| crystal | space group | functional | density of states N(E) averaged over approximately EF ± 0.2 eV [states/eV per atom] | spin polarization ratio near the Fermi energy [%] | highest spin moment of any atom [Bohr magnetons] |
|---|---|---|---|---|---|
| Pd3FeCu2 | P4/mmm | DFT-PBEsol | 0.526 | -58.41 | 3.234 |